Calculated properties

rhombohedral InSbSeTe2 (space group R3m), two-dimensional (2D) nanosheet, 3 ML; PBE+D3(BJ); mean distance to the nearest neighbour 2.931 Å; height between the outermost atoms 26.05 Å; mean spacing of the layers 9.630 Å
BiSb3Te6 (space group Pm), sheet, 1 layer; PBE+D3(BJ); mean distance to the nearest neighbour 3.020 Å; height between the outermost atoms 7.476 Å; lattice constant a 4.263 Å; lattice constant b 7.396 Å
hexagonal Ti4CoAlN2 (space group P-6m2), (11-20) surface plane, 7.3 Å slab; GGA-PBEsol; mean distance to the nearest neighbour 2.129 Å; distance between the film's outermost nuclei 5.889 Å; shortest distance between two atoms 1.927 Å
α-NaS, (10-10) surface plane, 17.7 Å slab; GGA-PBE; mean distance to the nearest neighbour 2.488 Å; distance between the film's outermost nuclei 15.52 Å; shortest distance between two atoms 2.134 Å
Ga2O3, (100) film, about 12 Å thick, with In for the outermost Ga; GGA-PBEsol; mean distance to the nearest neighbour 1.880 Å; height between the outermost atoms 10.51 Å; distance from a replaced site to the nearest atom of the rest of the film 2.096 Å
zinc-blende GaSb, (110) surface plane, 11.0 Å slab; GGA-PBE; mean distance to the nearest neighbour 2.676 Å; distance between the film's outermost nuclei 9.297 Å; shortest distance between two atoms 2.657 Å
monoclinic TiMoSi4 (space group P2/c), (001) surface plane, 11.8 Å slab; GGA-PBEsol; mean distance to the nearest neighbour 2.469 Å; distance between the film's outermost nuclei 10.56 Å; shortest distance between two atoms 2.390 Å
tetragonal In5P3Bi2 (space group I-4m2), (100) surface plane, 8.8 Å slab; GGA-PBEsol; mean distance to the nearest neighbour 2.611 Å; distance between the film's outermost nuclei 8.233 Å; shortest distance between two atoms 2.515 Å
monoclinic ordered Ga0.75Al0.25As0.75Sb0.25 (space group Cm), (010) surface plane, 4.1 Å slab; GGA-PBEsol; mean distance to the nearest neighbour 2.439 Å; distance between the film's outermost nuclei 3.064 Å; shortest distance between two atoms 2.410 Å
In2GaAs2Sb (space group Imm2), (010) surface, 13.1 Å film; GGA-PBE; mean distance to the nearest neighbour 2.593 Å; distance between the film's outermost nuclei 11.25 Å; shortest distance between two atoms 2.507 Å
monoclinic Al2Cu (space group P2/m), (001) surface plane, 19.7 Å slab; GGA-PBEsol; mean distance to the nearest neighbour 2.604 Å; distance between the film's outermost nuclei 17.80 Å; shortest distance between two atoms 2.575 Å
face-centered cubic Rh, (001) surface plane, 3.8 Å slab; GGA-PBEsol; mean distance to the nearest neighbour 2.575 Å; distance between the film's outermost nuclei 1.744 Å; shortest distance between two atoms 2.575 Å
rhombohedral ordered Ga0.5Al0.5As0.75Sb0.25 (space group R3m), (11-20) surface plane, 8.3 Å slab; GGA-PBE; mean distance to the nearest neighbour 2.497 Å; distance between the film's outermost nuclei 7.377 Å; shortest distance between two atoms 2.453 Å
monoclinic ordered In0.5Ga0.25Al0.25P (space group Cm), (010) surface plane, 4.0 Å slab; GGA-PBEsol; mean distance to the nearest neighbour 2.345 Å; distance between the film's outermost nuclei 2.642 Å; shortest distance between two atoms 2.291 Å
HfSnSe2Te2 (space group Pm), sheet, 1 layer; r2SCAN+D3(BJ); mean distance to the nearest neighbour 2.737 Å; height between the outermost atoms 3.509 Å; lattice constant a 3.828 Å; lattice constant b 6.985 Å
ThCr2Si2-type BaRh2As2 (space group I4/mmm), (101) surface plane, 11.5 Å slab; r²SCAN; mean distance to the nearest neighbour 2.580 Å; distance between the film's outermost nuclei 10.58 Å; shortest distance between two atoms 2.348 Å
Ru2Cu3Al5 (space group C2/m), (100) surface, 18.2 Å film; GGA-PBEsol; mean distance to the nearest neighbour 2.484 Å; distance between the film's outermost nuclei 16.97 Å; shortest distance between two atoms 2.383 Å
trigonal WSSe (space group P-3m1), two-dimensional (2D) nanosheet, 2 ML; PBE+D3(BJ); mean distance to the nearest neighbour 2.453 Å; height between the outermost atoms 9.450 Å; mean spacing of the layers 6.129 Å
β-ZrSi (space group Cmcm), (001) surface, 5.7 Å film; GGA-PBE; mean distance to the nearest neighbour 2.562 Å; distance between the film's outermost nuclei 3.950 Å; shortest distance between two atoms 2.426 Å
HfO2 (space group P42/nmc), (100) surface, 5.3 Å film; r²SCAN; mean distance to the nearest neighbour 2.063 Å; distance between the film's outermost nuclei 3.772 Å; shortest distance between two atoms 2.031 Å
Zr2TiNbN4 (space group C2/m), (010) surface, 7.9 Å film; GGA-PBE; mean distance to the nearest neighbour 2.098 Å; distance between the film's outermost nuclei 6.218 Å; shortest distance between two atoms 1.980 Å
tetragonal IrO2 (space group P42/mnm), (100) surface plane, 4.5 Å slab; GGA-PBE; mean distance to the nearest neighbour 1.958 Å; distance between the film's outermost nuclei 4.096 Å; shortest distance between two atoms 1.956 Å
orthorhombic TiTaSi4 (space group Amm2), (010) surface plane, 7.1 Å slab; GGA-PBEsol; mean distance to the nearest neighbour 2.467 Å; distance between the film's outermost nuclei 5.808 Å; shortest distance between two atoms 2.367 Å
trigonal ordered Ga0.75Al0.25As (space group P3m1), (11-20) surface plane, 8.0 Å slab; GGA-PBEsol; mean distance to the nearest neighbour 2.435 Å; distance between the film's outermost nuclei 6.484 Å; shortest distance between two atoms 2.412 Å
rhombohedral ordered In0.2Ga0.4Al0.4As (space group R3m), (11-20) surface plane, 4.1 Å slab; GGA-PBEsol; mean distance to the nearest neighbour 2.422 Å; distance between the film's outermost nuclei 2.891 Å; shortest distance between two atoms 2.397 Å
cubic NaTl (space group Pm-3m), (110) surface plane, 10.9 Å slab; GGA-PBE; mean distance to the nearest neighbour 3.356 Å; distance between the film's outermost nuclei 9.229 Å; shortest distance between two atoms 3.339 Å
In (space group Im-3m), (001) surface, 7.6 Å film; GGA-PBE; mean distance to the nearest neighbour 3.263 Å; distance between the film's outermost nuclei 5.582 Å; shortest distance between two atoms 3.231 Å
hexagonal CdSe, (10-10) surface plane, 7.5 Å slab; GGA-PBEsol; mean distance to the nearest neighbour 2.564 Å; distance between the film's outermost nuclei 5.517 Å; shortest distance between two atoms 2.523 Å
monoclinic TaW6 (space group C2/m), (001) surface plane, 21.0 Å slab; GGA-PBEsol; mean distance to the nearest neighbour 2.693 Å; distance between the film's outermost nuclei 19.67 Å; shortest distance between two atoms 2.590 Å
ScRu, slab model of the (110) surface, thickness ≈ 9 Å, Ti substituted for the outermost Sc; GGA-PBE; mean distance to the nearest neighbour 2.611 Å; height between the outermost atoms 6.563 Å; distance from a replaced site to the nearest atom of the rest of the film 2.536 Å
orthorhombic TiNbSi4 (space group F222), (110) surface plane, 6.3 Å slab; GGA-PBE; mean distance to the nearest neighbour 2.459 Å; distance between the film's outermost nuclei 5.654 Å; shortest distance between two atoms 2.392 Å
cubic IrSn2 (space group Fm-3m), (111) surface plane, 3.7 Å slab; GGA-PBEsol; mean distance to the nearest neighbour 2.724 Å; distance between the film's outermost nuclei 1.681 Å; shortest distance between two atoms 2.724 Å